{"compound": "RuOF4(ads) → RuF4(ads) + O(ads) on Ru(0001) at a NH precoverage of 7.9 nm⁻²", "system": "lateral cell area: 1.02 nm²", "method": "rev-vdW-DF2", "remark": "the layer rearranges into a higher form than its reference, and a lower one may exist", "Ru-O bond length in the transition state (breaking bond) [Å]": 2.83, "transition-state imaginary-mode wavenumber with immobile slab atoms, sign dropped [cm⁻¹]": 66, "net charge on the adsorbate at the saddle point (Bader partitioning) [e]": -1.94, "ZPE(TS) − ZPE(reactant state) [eV]": -0.03}